Computed values

| crystal | symmetry | functional | remark | maximum zone-center phonon frequency (no LO-TO splitting) [cm⁻¹] |
|---|---|---|---|---|
| TlUF6 | R-3 | LDA+U | doubtful; without LO-TO splitting | 597 |
| In₄Al₂SbAs₅ | P3m1, No. 156 | GAM | without LO-TO splitting | 313 |
| Re₂Co₃Zn | P-3m1, No. 164 | SevenNet-0 (machine-learned potential) | doubtful: this method may have relaxed the cell to another structure than the given one; without LO-TO splitting | 259 |
| C8H16N2O8S2 | P-1 | r2SCAN+D3(BJ) | without LO-TO splitting | 3400 |